## initially bare α-Al2O3(0001), after replacing 2.9 O per nm² by S, 1.37 nm² cell
r²SCAN+rVV10 results
remark: a rebuilt layer, which a real surface needn't reach; from a provisional projection
mean S-Al ICOHP for added S bonded to 2 Al: -6.70 eV
average S–Al ICOBI of added S atoms coordinated to 2 Al: 0.96